AM05 predicts that Li3Lu2ScTe6 (#162) has a formation energy per atom of -1.2 eV/atom.

r2SCAN meta-GGA gives Sn4PbSeTe4 (#8) a formation energy per atom of -0.3 eV/atom.

PET-MAD-S 1.6+D3(BJ) (machine-learned potential) predicts that Li2CaMgBr4Cl2 (#1) has a formation energy per atom of -2.2 eV/atom.

r2SCAN meta-GGA predicts that GeO2 (#141) has a formation energy per atom of -1.7 eV/atom. Experimentally, GeO2 (phase not stated) has a formation enthalpy of -580 kJ/mol (298 K).

DFT-LDA predicts that Sn2Si7C (#160) (remark: doubtful: it includes the strain energy of another functional's geometry) has a formation energy per atom of 0.2 eV/atom.

r2SCAN+rVV10 gives Ag2La3In (#123) a formation energy per atom of -0.4 eV/atom.

r2SCAN meta-GGA predicts that Ti3MoRu2 (#123) has a formation energy per atom of -0.6 eV/atom.

MACE-MPA-0 (machine-learned potential) gives La2RhSe (#166) a formation energy per atom of -1.3 eV/atom.

DFT-LDA gives Al2SnSe (#122) a formation energy per atom of -0.2 eV/atom.

r2SCAN+D3(BJ) gives GaVO4 (#63) a formation energy per atom of -2.3 eV/atom.

r2SCAN+D3(BJ) gives VTiS3Se (#156) a formation energy per atom of -1.3 eV/atom.

LAK predicts that Zr8Fe3Ni (#89) (remark: doubtful: it includes the strain energy of another functional's geometry) has a formation energy per atom of 0.1 eV/atom.

optB88-vdW predicts that HfZrSnSe6 (P312) has a formation energy per atom of -1.0 eV/atom.

PET-OMat-S (machine-learned potential) predicts that SrCaTi2N4 (#99) has a formation energy per atom of -1.4 eV/atom.

mBEEF predicts that Lu3Al (#221) has a formation energy per atom of -0.2 eV/atom.

DFT (PBEsol) predicts that TaRuRhGa (#216) has a formation energy per atom of -0.5 eV/atom.